Simulation summary

Q: What does r²SCAN give for titanium substituting for silicon next to a hydrogen interstitial defect (Ti_Si–H_i) in 4H-carborundum (4H polytype, charge +1, Cs symmetry, atom: the defect's H, with 1 C and 1 Ti as neighbours)?
A: The bond angle C-H-Ti is 158 degrees.